{"compound": "the transition state of the gas-phase ligand exchange TaH3I2 + SiH4 → TaH4I + SiH3I", "system": "singlet path", "method": "ωB97X-D3(BJ)", "distance between the Ta and I atoms of the bond being broken [Å]": 2.80, "bond order (Mayer) of the Ta–I bond undergoing cleavage": 0.63, "distance between the Si and H atoms of the bond being broken [Å]": 1.63, "bond order (Mayer) of the Si–H bond undergoing cleavage": 0.51, "r(Ta–H) for the bond being formed [Å]": 1.87, "Mayer bond order of the forming Ta-H bond": 0.40}